Simulation summary

Calculations on Ru (space group Fm-3m) with DFT-r2SCAN yield a compression modulus of 334 GPa. Experimentally, Ru (P63/mmc) has a bulk modulus of 320.8 GPa (300 K).

With r2SCAN+U, we obtain for monoclinic HfV₃O₉ (space group Cc, #9) (remark: the magnetic order is undecided) a net spin moment of 0.08 μB/atom.

With DFT-r2SCAN, we obtain for KLiMgTe2 (space group I-4m2) a volume of 31.1 Å^3/atom.

With r2SCAN+rVV10, we obtain for ZnIn2Se4 (space group I-4) a formation enthalpy of -0.73 eV/atom.

Calculations on a sigma-phase Nb₂Ir(211) slab with r2SCAN+rVV10 yield a specific surface energy of 3.20 J m-2.

Calculations on perovskite DyVO₃ with r2SCAN+U (remark: 4f moments left out) yield a net spin moment of 0.00 μB/atom.

With DFT-r2SCAN, we obtain for Ni2NbAl (space group Fm-3m) a modulus of rigidity of 61 GPa and a modulus of elasticity of 165 GPa.

Calculations on orthorhombic YAlSiO₅ (space group Pbam, #55) with DFT-HSE06 yield a theoretical direct gap Eg^dir of 6.36 eV.

With DFT-r2SCAN, we obtain for Fe15Pt40As (space group P1) a density ρ of 17.54 g/cm^3, a signed distance to the hull of all other phases (positive above) of 90 meV/atom, a crystal binding energy relative to isolated atoms of 5.58 eV/atom and an electronic DOS g(EF) of 0.64 per eV per atom.

With DFT-r2SCAN, we obtain for a dilute O impurity in rhombohedral V₅Ga₂C₃ (space group R-3m, #166) a solution energy of O on the C site of -2.43 eV, a solution energy of O on the C site at saturation of 1.39 eV and a relaxation volume of O on the C site of 0.6 Å^3.

Calculations on tetragonal UPt₃B (space group P4mm, #99) with DFT-r2SCAN yield a volume of 16.1 Å^3/atom.

Calculations on tetragonal HoAgTe₂ (space group P-42₁m, #113) with r2SCAN+rVV10 yield a modulus of rigidity of 24 GPa and a modulus of elasticity of 62 GPa.

With r2SCANh, we obtain for tetragonal Cu₈TlAl₂₇As₁₈Se₁₈ (space group P-4m2, #115) a volume of 22.6 Å^3/atom.

Calculations on pyrochlore Y₂Pt₂O₇ with r2SCAN+rVV10 yield a formation enthalpy of -2.30 eV/atom.

With r2SCAN+rVV10, we obtain for AgAl5Te8 (space group P-42m) a net spin moment of 0.00 μB/atom.

Calculations on tetragonal Ba₂S₃ (space group I4₁md, #109) with r2SCAN+rVV10 yield a density ρ of 4.33 g/cm^3, a signed distance to the hull of all other phases (positive above) of 40 meV/atom and a crystal binding energy relative to isolated atoms of 4.68 eV/atom. Experiment gives it a density of 4.13 g/cm³ (single crystal, X-ray density, X-ray diffraction).